Simulation summary

Ga$_4$AlAs$_2$Sb$_3$ (Cm), neutral aluminum-on-gallium antisite defect (AlGa) (next to 4 Sb), 30-site supercell by HISS -> computed largest gap near E$_F$ 1.469 eV, computed HOMO-LUMO gap 1.469 eV
HfZr$_2$TiN$_4$ (P3m1), neutral vacant nitrogen site (VN) (next to 2 N, 3 Ti and 3 Zr), 32-site supercell by DFT (r2SCAN) -> electronic density of states near the Fermi level (within about 0.4 eV) 0.337 states/eV per atom